According to transition-state theory on ωB97M-V//r²SCAN+rVV10, the reaction aniline → NHPh* + H* (by N-H scission, opening one of the surface's Si-O bonds) on amorphous SiO2 with 4.1 F per nm² (1.45 nm² cell, gas at 10 Pa) (remark: r2SCAN+rVV10 missed its lab check on sticking probabilities; one patch of a glass that a learned potential made; the product can fall back, so it assumes a further step that takes 1 s; the slab has a lower form; with estimated vibrations) has a log10 of the net rate per site in s⁻¹ at 150 °C, ignoring competing reactions of -10.2, a log10 of the net rate per site in s⁻¹ at 250 °C, ignoring competing reactions of -10.9, a log10 of the net rate per site in s⁻¹ at 350 °C, ignoring competing reactions of -11.5 and a log10 of the net rate per site in s⁻¹ at 450 °C, ignoring competing reactions of -11.8. At the transition-state theory on optB88-vdW//r²SCAN+rVV10 level, the reaction [C4H3N]H* + Hf(NMe2)4 → [C4H3N]Hf(NMe2)3* + HNMe2 (Hf(NMe2)4 = tetrakis(dimethylamido)hafnium) at a full inhibitor layer of pyrrole (bound by pyrrole → C4H4N* + ½ H2; 4.7 per nm²), less one molecule per cell, on clean (110) facet of W (1.48 nm² surface unit cell, gas-phase pressure of 10 Pa) (remark: not checked against measurements; with estimated vibrations) shows a log10 of the net rate per site in s⁻¹ at 150 °C, ignoring competing reactions of 3.9, a log10 of the net rate per site in s⁻¹ at 250 °C, ignoring competing reactions of 2.2 and a log10 of the net rate per site in s⁻¹ at 350 °C, ignoring competing reactions of 0.8. At the transition-state theory on r²SCAN+rVV10 level, the reaction BuSH → SBu* + H* (by S-H scission; BuSH = butanethiol) on bare amorphous HfO2 (1.19 nm² cell, gas at 10 Pa) (remark: this method missed its lab check on sticking probabilities; no saddle was found; one patch of a glass that a learned potential made; the product can fall back, so it assumes a further step that takes 1 s) shows a log10 of the net rate per site in s⁻¹ at 150 °C, ignoring competing reactions of 4.4, a log10 of the net rate per site in s⁻¹ at 250 °C, ignoring competing reactions of 4.4, a log10 of the net rate per site in s⁻¹ at 350 °C, ignoring competing reactions of 3.5 and a log10 of the net rate per site in s⁻¹ at 450 °C, ignoring competing reactions of 1.1. At the transition-state theory on rev-vdW-DF2//r²SCAN+rVV10 level, the reaction Hf(MeCp)2Me(OMe) → Hf(MeCp)2(OMe)* + Me* (Hf(MeCp)2Me(OMe) = methoxo(methyl)bis(methylcyclopentadienyl)hafnium) at a full inhibitor layer of trimethoxy(propyl)silane (bound by Si(nPr)(OMe)3 → SiC6H15O3* + ½ H2; 1.9 per nm²) on bare Ru(0001) (1.57 nm² cell, gas at 10 Pa) (remark: not checked against measurements; a product has no bond to the surface, and might desorb; an unconfirmed saddle; the product can fall back, so it assumes a further step that takes 1 s; with estimated vibrations) shows a log10 of the net rate per site in s⁻¹ at 150 °C, ignoring competing reactions of -23.1, a log10 of the net rate per site in s⁻¹ at 250 °C, ignoring competing reactions of -20.8 and a log10 of the net rate per site in s⁻¹ at 350 °C, ignoring competing reactions of -20.3. According to transition-state theory on optB88-vdW//r²SCAN+rVV10, the reaction MoO2Cl2 → MoO2Cl* + Cl* at a full inhibitor layer of 3-hexyne (bound by hexyne → C6H9* + ½ H2; 3.4 per nm²), less one molecule per cell, on bare Co(0001) (1.47 nm² cell, gas at 10 Pa) (remark: not checked against measurements; from a constrained structure, not a true saddle; the product can fall back, so it assumes a further step that takes 1 s; the reference layer relaxed to a lower form; with estimated vibrations) has a log10 of the net rate per site in s⁻¹ at 250 °C, ignoring competing reactions of 0.5, a log10 of the net rate per site in s⁻¹ at 400 °C, ignoring competing reactions of 0.4 and a log10 of the net rate per site in s⁻¹ at 550 °C, ignoring competing reactions of 0.2. At the transition-state theory on optB88-vdW//r²SCAN+rVV10 level, the reaction [C6H5N]H* + MoCp2H2 → [C6H5N]MoH(C5H5)2* + H2 (MoCp2H2 = bis(cyclopentadienyl)dihydridomolybdenum) at a full inhibitor layer of aniline (bound by aniline → C6H6N* + ½ H2; 2.6 per nm²) on bare Mo(110) (1.54 nm² cell, gas at 10 Pa) (remark: not checked against measurements; from a constrained structure, not a true saddle; the final products' energy is unknown; with estimated vibrations) shows a log10 of the net rate per site in s⁻¹ at 150 °C, ignoring competing reactions of -28.5, a log10 of the net rate per site in s⁻¹ at 250 °C, ignoring competing reactions of -23.4 and a log10 of the net rate per site in s⁻¹ at 350 °C, ignoring competing reactions of -19.8. At the transition-state theory on r²SCAN+rVV10 level, the reaction C4H7O2* + H* → C3H8 + CO2* at a full inhibitor layer of butanoic acid (bound by nPrCOOH + NH2* → C4H7O2* + NH3; 4.3 per nm²) on a-Si3N4 slab terminated by NH2 (4.3 nm⁻²) and NH (4.3 nm⁻²) (1.16 nm² surface unit cell) (remark: this method missed its lab check on layers' densities and losses; its edge-sharing tetrahedra may be unusually reactive; one patch of a glass that a learned potential made; the loss may only thin the layer; the slab has a lower form) shows a log10 of the net rate per site in s⁻¹ at 150 °C, ignoring competing reactions of -28.3, a log10 of the net rate per site in s⁻¹ at 250 °C, ignoring competing reactions of -20.3, a log10 of the net rate per site in s⁻¹ at 350 °C, ignoring competing reactions of -14.9 and a log10 of the net rate per site in s⁻¹ at 450 °C, ignoring competing reactions of -11.0. At the transition-state theory on HSE06-D3(BJ)//r²SCAN+rVV10 level, the reaction WF6 → WF5* + F* at a full inhibitor layer of bis(dimethylamino)dimethylsilane (bound by SiMe2(NMe2)2 + H* → SiC4H12N* + C2H7N; 1.8 per nm²), less one molecule per cell, on amorphous Al2O3 with 7.2 OH/nm² (1.11 nm² surface unit cell, gas-phase pressure of 10 Pa) (remark: not checked against measurements; from a constrained structure, not a true saddle; one patch of a glass that a learned potential made; other bonds change too; the product can fall back, so it assumes a further step that takes 1 s; the slab has a lower form; the top may be a constrained point on the way into the layer; with estimated vibrations) shows a log10 of the net rate per site in s⁻¹ at 250 °C, ignoring competing reactions of 1.6, a log10 of the net rate per site in s⁻¹ at 400 °C, ignoring competing reactions of 1.0 and a log10 of the net rate per site in s⁻¹ at 550 °C, ignoring competing reactions of -0.9. At the transition-state theory on ωB97M-V//r²SCAN+rVV10 level, the reaction O-H* + Ru(tmm)(CO)3 → O-Ru(CO)3(tmm·H)* (Ru(tmm)(CO)3 = tricarbonyl(trimethylenemethane)ruthenium) at a full inhibitor layer of pyridine (bound by pyridine + H* → C5H6N*; 1.4 per nm²), less one molecule per cell, on amorphous TiO2 with 4.1 OH per nm² (1.46 nm² cell, gas at 10 Pa) (remark: not checked against measurements; one patch of a glass that a learned potential made; the product can fall back, so it assumes a further step that takes 1 s; with estimated vibrations) shows a log10 of the net rate per site in s⁻¹ at 150 °C, ignoring competing reactions of -6.8, a log10 of the net rate per site in s⁻¹ at 250 °C, ignoring competing reactions of -5.9 and a log10 of the net rate per site in s⁻¹ at 350 °C, ignoring competing reactions of -6.9. According to transition-state theory on optB88-vdW//r²SCAN+rVV10, the reaction C4H10O3P* + H2O → BuPO3H2 + OH* at a full inhibitor layer of butylphosphonic acid (bound by BuPO3H2 + OH* → PC4H10O3* + H2O; 4.7 per nm²) on amorphous Ta2O5 with 4.7 OH/nm² (1.27 nm² surface unit cell, gas-phase pressure of 10 Pa) (remark: r2SCAN+rVV10 missed its lab check on layers' densities and losses; a higher saddle may lie on the way; no saddle was found; one patch of a glass that a learned potential made; the barrier from the intact adsorbed state is unknown; the loss may only thin the layer; the reference surface relaxed to a lower form; the slab has a lower form) has a log10 of the net rate per site in s⁻¹ at 150 °C, ignoring competing reactions of -8.1, a log10 of the net rate per site in s⁻¹ at 250 °C, ignoring competing reactions of -4.7, a log10 of the net rate per site in s⁻¹ at 350 °C, ignoring competing reactions of -2.4 and a log10 of the net rate per site in s⁻¹ at 450 °C, ignoring competing reactions of -0.8. At the transition-state theory on optB88-vdW//r²SCAN+rVV10 level, the reaction MoOF4 → MoOF3* + F* on bare C54-phase TiSi2(001) (1.57 nm² surface unit cell, gas-phase pressure of 10 Pa) (remark: r2SCAN+rVV10 missed its lab check on sticking probabilities; a lower, reacted state exists; an upper limit; its electronic state is in doubt; no saddle was found; other bonds change too; the slab has a lower form) shows a log10 of the net rate per site in s⁻¹ at 150 °C, ignoring competing reactions of 4.3, a log10 of the net rate per site in s⁻¹ at 250 °C, ignoring competing reactions of 4.2, a log10 of the net rate per site in s⁻¹ at 350 °C, ignoring competing reactions of 4.2 and a log10 of the net rate per site in s⁻¹ at 450 °C, ignoring competing reactions of 4.2. According to transition-state theory on HSE06-D3(BJ)//r²SCAN+rVV10, the reaction Ge-H* + BuSH → Ge-SBu* + H2 (BuSH = butanethiol) on Ge(100)-(2×1) with two H per dimer, one on each dimer atom (1.28 nm² surface unit cell, gas-phase pressure of 10 Pa) (remark: r2SCAN+rVV10 missed its lab check on sticking probabilities) has a log10 of the net rate per site in s⁻¹ at 150 °C, ignoring competing reactions of -15.3, a log10 of the net rate per site in s⁻¹ at 250 °C, ignoring competing reactions of -12.4, a log10 of the net rate per site in s⁻¹ at 350 °C, ignoring competing reactions of -10.5 and a log10 of the net rate per site in s⁻¹ at 450 °C, ignoring competing reactions of -9.0.